Calculated properties

crystal	symmetry	case	functional	result
MgSi$_{2}$	R$\bar{3}$m	-	PBEsol	ρ$_{0λ}$ within the basal plane 20.88 10⁻¹⁶ Ω m²; out-of-plane (c-axis) ρλ product 10.74 10⁻¹⁶ Ω m²
Ta$_{3}$In	P4/mmm	under uniaxial strain of +2.4% in the [001] direction, other dimensions fixed	PBEsol	ρ$_{0λ}$ within the basal plane 13.52 10⁻¹⁶ Ω m²; out-of-plane (c-axis) ρλ product 34.59 10⁻¹⁶ Ω m²; E$_{strained}$ − E$_{unstrained}$ 6.599 meV atom⁻¹; axial stress under uniaxial loading (tensile positive) 4.755 GPa
NbCu$_{2}$Ag	P4/mmm	-	r²SCAN	ρ$_{0λ}$ within the basal plane 7.122 10⁻¹⁶ Ω m²; out-of-plane (c-axis) ρλ product 13.89 10⁻¹⁶ Ω m²
Ni2CuAl	I-4m2	-	r²SCAN	ρ$_{0λ}$ within the basal plane 11.86 10⁻¹⁶ Ω m²; out-of-plane (c-axis) ρλ product 5.848 10⁻¹⁶ Ω m²
Zr2Ta2Au	I4/mmm	-	PBEsol	ρ$_{0λ}$ within the basal plane 9.085 10⁻¹⁶ Ω m²; out-of-plane (c-axis) ρλ product 14.59 10⁻¹⁶ Ω m²; ν$_{H}$ 0.357; longitudinal sound velocity v$_{l}$ (polycrystalline) 4.118 km/s; aggregate shear-wave velocity V$_{S}$ 1.940 km/s; elastic Debye temperature θ$_{D}$ 243.2 K
TaTiCN	R3m	-	r²SCAN+rVV10	ρ$_{0λ}$ within the basal plane 6.982 10⁻¹⁶ Ω m²; out-of-plane (c-axis) ρλ product 13.56 10⁻¹⁶ Ω m²
RhNiSi$_{2}$	P4mm	-	PBEsol	ρ$_{0λ}$ within the basal plane 14.09 10⁻¹⁶ Ω m²; out-of-plane (c-axis) ρλ product 11.97 10⁻¹⁶ Ω m²
platinum (Pt)	-	+2% strain applied along the [111] axis	PBEsol	ρ$_{0λ}$ within the basal plane 3.361 10⁻¹⁶ Ω m²; out-of-plane (c-axis) ρλ product 3.742 10⁻¹⁶ Ω m²; E$_{strained}$ − E$_{unstrained}$ 3.800 meV atom⁻¹; axial stress under uniaxial loading (tensile positive) 4.222 GPa
CdCo$_{3}$Al$_{2}$	P4/mmm	-	PBEsol	ρ$_{0λ}$ within the basal plane 12.90 10⁻¹⁶ Ω m²; out-of-plane (c-axis) ρλ product 20.01 10⁻¹⁶ Ω m²; ν$_{H}$ 0.269; longitudinal sound velocity v$_{l}$ (polycrystalline) 6.218 km/s; aggregate shear-wave velocity V$_{S}$ 3.498 km/s; elastic Debye temperature θ$_{D}$ 502.8 K
TiRu$_{2}$CN$_{2}$	P$\bar{3}$m1	-	PBEsol	ρ$_{0λ}$ within the basal plane 10.54 10⁻¹⁶ Ω m²; out-of-plane (c-axis) ρλ product 9.525 10⁻¹⁶ Ω m²; ν$_{H}$ 0.352; longitudinal sound velocity v$_{l}$ (polycrystalline) 7.105 km/s; aggregate shear-wave velocity V$_{S}$ 3.392 km/s; elastic Debye temperature θ$_{D}$ 535.7 K
dititanium nitride (Ti$_{2}$N)	P$\bar{3}$m1	-	r²SCAN	ρ$_{0λ}$ within the basal plane 9.317 10⁻¹⁶ Ω m²; out-of-plane (c-axis) ρλ product 7.695 10⁻¹⁶ Ω m²
LaRh$_{2}$SiAs	I4mm	-	PBEsol	ρ$_{0λ}$ within the basal plane 17.59 10⁻¹⁶ Ω m²; out-of-plane (c-axis) ρλ product 12.09 10⁻¹⁶ Ω m²; ν$_{H}$ 0.266; longitudinal sound velocity v$_{l}$ (polycrystalline) 5.404 km/s; aggregate shear-wave velocity V$_{S}$ 3.051 km/s; elastic Debye temperature θ$_{D}$ 389.4 K
TaAl	P4/nmm	in the WAl lattice	r²SCAN	ρ$_{0λ}$ within the basal plane 6.912 10⁻¹⁶ Ω m²; out-of-plane (c-axis) ρλ product 12.41 10⁻¹⁶ Ω m²
Mg$_{2}$PtCu	P4/mmm	-	PBEsol	ρ$_{0λ}$ within the basal plane 8.492 10⁻¹⁶ Ω m²; out-of-plane (c-axis) ρλ product 16.59 10⁻¹⁶ Ω m²; ν$_{H}$ 0.374; longitudinal sound velocity v$_{l}$ (polycrystalline) 4.117 km/s; aggregate shear-wave velocity V$_{S}$ 1.844 km/s; elastic Debye temperature θ$_{D}$ 249.8 K
Zn$_{3}$Ga	R$\bar{3}$m	-	PBEsol	ρ$_{0λ}$ within the basal plane 6.143 10⁻¹⁶ Ω m²; out-of-plane (c-axis) ρλ product 8.542 10⁻¹⁶ Ω m²
LaAgCuIn3	P-6m2	-	PBEsol	ρ$_{0λ}$ within the basal plane 16.64 10⁻¹⁶ Ω m²; out-of-plane (c-axis) ρλ product 19.75 10⁻¹⁶ Ω m²; ν$_{H}$ 0.298; longitudinal sound velocity v$_{l}$ (polycrystalline) 3.900 km/s; aggregate shear-wave velocity V$_{S}$ 2.092 km/s; elastic Debye temperature θ$_{D}$ 248.3 K
BaCdCu	P$\bar{6}$m2	-	r²SCAN+D3(BJ)-ATM	ρ$_{0λ}$ within the basal plane 13.67 10⁻¹⁶ Ω m²; out-of-plane (c-axis) ρλ product 18.25 10⁻¹⁶ Ω m²
V$_{2}$Pd	P4/nmm	-	PBEsol	ρ$_{0λ}$ within the basal plane 7.086 10⁻¹⁶ Ω m²; out-of-plane (c-axis) ρλ product 21.02 10⁻¹⁶ Ω m²; ν$_{H}$ 0.377; longitudinal sound velocity v$_{l}$ (polycrystalline) 5.649 km/s; aggregate shear-wave velocity V$_{S}$ 2.507 km/s; elastic Debye temperature θ$_{D}$ 353.7 K
body-centered tetragonal indium	-	+2% strain applied along the [001] axis	LDA	ρ$_{0λ}$ within the basal plane 7.678 10⁻¹⁶ Ω m²; out-of-plane (c-axis) ρλ product 7.456 10⁻¹⁶ Ω m²
Rh3In	I4/mmm	on the lattice of Pd3In	r²SCAN	ρ$_{0λ}$ within the basal plane 21.01 10⁻¹⁶ Ω m²; out-of-plane (c-axis) ρλ product 28.90 10⁻¹⁶ Ω m²
hcp cadmium metal	-	3 GPa	optB86b-vdW	ρ$_{0λ}$ within the basal plane 12.76 10⁻¹⁶ Ω m²; out-of-plane (c-axis) ρλ product 10.71 10⁻¹⁶ Ω m²
Mo$_{2}$PtRh	P4/mmm	-	r²SCAN	ρ$_{0λ}$ within the basal plane 6.834 10⁻¹⁶ Ω m²; out-of-plane (c-axis) ρλ product 10.81 10⁻¹⁶ Ω m²
Hf2NbSi	P4/mmm	on the lattice of Hf2NbGa	PBEsol	ρ$_{0λ}$ within the basal plane 10.00 10⁻¹⁶ Ω m²
Hf3ZrRh2	P4/mmm	-	PBEsol	ρ$_{0λ}$ within the basal plane 9.879 10⁻¹⁶ Ω m²; out-of-plane (c-axis) ρλ product 22.44 10⁻¹⁶ Ω m²; ν$_{H}$ 0.327; longitudinal sound velocity v$_{l}$ (polycrystalline) 4.268 km/s; aggregate shear-wave velocity V$_{S}$ 2.166 km/s; elastic Debye temperature θ$_{D}$ 273.6 K
Ti$_{2}$In	P6$_{3}$/mmc	-	PBEsol	ρ$_{0λ}$ within the basal plane 16.81 10⁻¹⁶ Ω m²; out-of-plane (c-axis) ρλ product 5.927 10⁻¹⁶ Ω m²; ν$_{H}$ 0.300; longitudinal sound velocity v$_{l}$ (polycrystalline) 5.365 km/s; aggregate shear-wave velocity V$_{S}$ 2.868 km/s; elastic Debye temperature θ$_{D}$ 364.6 K
YGa$_{2}$	P6/mmm	-	PBEsol	ρ$_{0λ}$ within the basal plane 13.21 10⁻¹⁶ Ω m²; out-of-plane (c-axis) ρλ product 17.18 10⁻¹⁶ Ω m²
GaAlNAs	R3m	-	PBEsol	ρ$_{0λ}$ within the basal plane 28.63 10⁻¹⁶ Ω m²; out-of-plane (c-axis) ρλ product 44.34 10⁻¹⁶ Ω m²
TaRu2RhAl2	P4mm	-	PBEsol	ρ$_{0λ}$ within the basal plane 12.43 10⁻¹⁶ Ω m²; ν$_{H}$ 0.327; longitudinal sound velocity v$_{l}$ (polycrystalline) 5.600 km/s; aggregate shear-wave velocity V$_{S}$ 2.839 km/s; elastic Debye temperature θ$_{D}$ 392.4 K
ZnZr$_{3}$	P$\bar{6}$m2	-	r²SCAN	ρ$_{0λ}$ within the basal plane 10.57 10⁻¹⁶ Ω m²; out-of-plane (c-axis) ρλ product 13.87 10⁻¹⁶ Ω m²
Y$_{2}$CoZnC	P4/mmm	-	PBEsol	ρ$_{0λ}$ within the basal plane 17.58 10⁻¹⁶ Ω m²; out-of-plane (c-axis) ρλ product 7.739 10⁻¹⁶ Ω m²; ν$_{H}$ 0.278; longitudinal sound velocity v$_{l}$ (polycrystalline) 5.640 km/s; aggregate shear-wave velocity V$_{S}$ 3.129 km/s; elastic Debye temperature θ$_{D}$ 400.5 K
Zr$_{2}$ZnIn	I4/mmm	-	r²SCAN	ρ$_{0λ}$ within the basal plane 10.34 10⁻¹⁶ Ω m²; out-of-plane (c-axis) ρλ product 25.45 10⁻¹⁶ Ω m²
TaZnAl$_{2}$	I$\bar{4}$m2	-	r²SCAN	ρ$_{0λ}$ within the basal plane 15.98 10⁻¹⁶ Ω m²; out-of-plane (c-axis) ρλ product 14.68 10⁻¹⁶ Ω m²